Simulation summary

[r²SCAN ΔSCF on r²SCAN+rVV10 geometries] bare (110) face of RuAl, surface Ru atom (bonded to 6 Al and 4 Ru, and to C of the adsorbate; level with the adsorbate-free surface's top heavy atom; one of 2 alike) beside reacted CF (split into C (on Al and Ru) and F (on Al and Ru)), coverage 1.00 × 10¹⁴ cm⁻² (remark: its lab check passed, but had no case like this; other products may be lower): EB(Ru 3d5/2) − EB(substrate Ru 3d5/2) = 0.51 eV, Ru 3d5/2 XPS shift due to initial-state effects, measured from the substrate's own peak = 0.44 eV, final-state (screening) contribution to the Ru 3d5/2 binding energy shift from the substrate line = 0.07 eV